HfTaSe$_4$ (C2/m) / r2SCAN+rVV10 / plasma frequency: 3.49 eV / rms Fermi velocity: 5.70 ×10⁵ m/s / resistivity times mean free path: 23.5 ×10⁻¹⁶ Ω m² / lowest plasma frequency: 1.12 eV / highest plasma frequency: 4.47 eV / resistivity times mean free path along best axis: 14.9 ×10⁻¹⁶ Ω m²
Sr$_3$InAs$_3$ (Pnma) / r2SCAN+rVV10 / electrons per atom (filled shells, In 5s): 1.1 / band centre from the valence band top (filled shells, In 5s): -6.15 eV / electrons per atom (filled shells, In 5p): 1.9 / electrons per atom (filled shells, As 4s): 1.7 / band centre from the valence band top (filled shells, As 4s): -9.87 eV / electrons per atom (filled shells, As 4p): 4.5